Simulation summary

cubic CoGaLiTa (F-43m), Nb-on-Ta substitution, site fraction 1/8 / DFT-HSE06 / computed widest gap near the Fermi level: 1.550 eV / computed gap between filled and empty levels: 1.550 eV
monoclinic AlInP2 (Cm), As-on-P substitution (site 1 of 6), site fraction 1/18 / GW (G0W0@PBEsol) / computed widest gap near the Fermi level: 1.875 eV / computed gap between filled and empty levels: 1.875 eV; vs experiment: Al0.5In0.5P (alloy, F-43m): smallest direct gap = 2.61 eV (film, 6e+17 carriers per cm³, p-type cladding layer in laser structure, photoreflectance)
orthorhombic Cl2CrF (Immm), Se-on-Cl substitution, site fraction 1/16 / DD-RSH-CAM / computed widest gap near the Fermi level: 3.453 eV / computed gap between filled and empty levels: 3.453 eV / net spin moment of the cell: 1 μB / largest spin moment on one atom: 2.692 μB
monoclinic Cd2MgO8Zn5 (Pm), neutral Zn vacancy (site 2 of 5), supercell of 32 atoms / PBE0 / computed widest gap near the Fermi level: 1.361 eV / computed gap between filled and empty levels: 0.780 eV / net spin moment of the cell: 2 μB / largest spin moment on one atom: 0.469 μB